Calculated properties

- diffusion of the W vacancy along the coincidence interface of tetragonal WSi2(110) with N-terminated TiN(111), commensurate 4:9 interface supercell, rotated 0.2°, TiN strained 1.2%/0.4%: RPBE (remark: the same calculation in r2SCAN missed its lab check; an idealized interface) E_seg relative to the same defect in bulk WSi2 (negative = bound) -2.49 eV